rutile TiO2 (No. 136), substitutional Mo impurity at the Ti site (Mo_Ti), charge +1, spin 1/2, about Cs symmetry, nucleus: Mo with 6 O at 1.79 to 2.09 Å, part of the defect and with the most spin | PBEsol on HSE06 geometries (remark: transition-metal guests' couplings missed their lab check; its structure isn't quite that of the measured centre; the orbital term is left out, and may be large) | isotropic ⁹⁵Mo hyperfine coupling a 36.1 MHz | axial ⁹⁵Mo hyperfine coupling b (A∥ = a + 2b) 26.7 MHz